Computed values

KScTe2 (R-3m) by WC → lowest ω_opt(Γ) (< 0 if imaginary) 94.31 cm^-1
Cu2HgGeTe2SSe (Cm), +2.4% uniaxial deformation along [001], cell otherwise fixed by PBEsol → lowest ω_opt(Γ) (< 0 if imaginary) 30.79 cm^-1
2H-CuAlO2 (P63/mmc), +1.6% biaxial strain in the (10-10) plane, other dimensions held by r2SCAN → lowest ω_opt(Γ) (< 0 if imaginary) 84.10 cm^-1
Sr2MnI6 (P-31m) by r2SCAN+rVV10 → lowest ω_opt(Γ) (< 0 if imaginary) 10.59 cm^-1
ZrTiTa4Mo6 (C2/m), at 5 GPa by PBEsol → lowest ω_opt(Γ) (< 0 if imaginary) 111.7 cm^-1
InAl4P3As2 (I-4m2), constrained to the InGa4P3As2 lattice by HSE06 → lowest ω_opt(Γ) (< 0 if imaginary) 59.75 cm^-1
Ag2SbAlS4 (I-4) by HSE06 → lowest ω_opt(Γ) (< 0 if imaginary) 18.55 cm^-1
YCu4Zn2 (I4/mmm), under biaxial strain of +2.25% in the (001) plane, other dimensions fixed by r2SCAN → lowest ω_opt(Γ) (< 0 if imaginary) 91.27 cm^-1
Li2BaSiS4 (I-42m), constrained to the Li2RaSiS4 lattice by r2SCAN → lowest ω_opt(Γ) (< 0 if imaginary) 94.45 cm^-1, mean high-frequency relative permittivity 4.172, directionally averaged long-wavelength refractive index 2.043, birefringence n∥ − n⊥ relative to the optic axis 0.018
Ba2AgO2Cl (R-3m) by PBEsol → lowest ω_opt(Γ) (< 0 if imaginary) 44.76 cm^-1, orientation-averaged phonon thermal conductivity at 300 K 3.047 W/m-K, phonon thermal conductivity perpendicular to the c-axis at 300 K 3.269 W/m-K, lattice thermal conductivity κL along c at 300 K 2.604 W/m-K, κl,avg (300 K, no isotope scattering) 3.067 W/m-K
TiV2Ga4 (I4/mmm) by PBEsol → lowest ω_opt(Γ) (< 0 if imaginary) 101.8 cm^-1
dimagnesium silicate (I-42d), 1.5 GPa by PBEsol → lowest ω_opt(Γ) (< 0 if imaginary) 139.0 cm^-1, mean high-frequency relative permittivity 2.860, directionally averaged long-wavelength refractive index 1.691, birefringence n∥ − n⊥ relative to the optic axis -0.018; vs lab value: Mg2SiO4 (forsterite) at ambient pressure: refractive index = 1.67 (at 589 nm, single value for birefringent crystal); Mg2SiO4 (forsterite, Pnma) at ambient pressure: size of the birefringence = 0.035 (at 589 nm)
FePTe (P2_1/c) by MACE-MPA-0 (machine-learned potential) → lowest ω_opt(Γ) (< 0 if imaginary) 86.13 cm^-1
Zn5S3SeTe (R3m), +1.5% biaxial strain in the (10-10) plane by PBEsol → lowest ω_opt(Γ) (< 0 if imaginary) 35.32 cm^-1
H5NF2 (Imm2) by PBEsol+D3(BJ) → lowest ω_opt(Γ) (< 0 if imaginary) 109.7 cm^-1
ZrMn2S6 (P-3m1) by r2SCAN+rVV10 → lowest ω_opt(Γ) (< 0 if imaginary) 28.34 cm^-1
Ba2Lu2O5 (P4/mmm), 8 GPa by r2SCAN → lowest ω_opt(Γ) (< 0 if imaginary) 59.58 cm^-1, mean high-frequency relative permittivity 4.140, directionally averaged long-wavelength refractive index 2.035, birefringence n∥ − n⊥ relative to the optic axis 0.045
K2SnMg2Te4 (C2/m), constrained to the Tl2SnMg2Te4 lattice by PBEsol → lowest ω_opt(Γ) (< 0 if imaginary) 38.93 cm^-1
MoIr5 (Cmmm), at 8 GPa by r2SCAN → lowest ω_opt(Γ) (< 0 if imaginary) 107.8 cm^-1
ε-Au3In, -2% axial strain in the [001] direction by r2SCAN → lowest ω_opt(Γ) (< 0 if imaginary) 45.06 cm^-1
HgNi (Pm-3m), biaxial ε∥ = -0.75%, (001) plane by vdW-DF2 → lowest ω_opt(Γ) (< 0 if imaginary) 124.6 cm^-1
Sr3PdAs4 (Immm), biaxial ε∥ = -1.2%, (001) plane by r2SCAN → lowest ω_opt(Γ) (< 0 if imaginary) 51.80 cm^-1
TiMo2Si2C5 (R3m) by PET-OMAD-S (machine-learned potential) → lowest ω_opt(Γ) (< 0 if imaginary) 32.45 cm^-1
W2Rh (Fd-3m), on the lattice of Cr2Rh by HISS → lowest ω_opt(Γ) (< 0 if imaginary) -44.75 cm^-1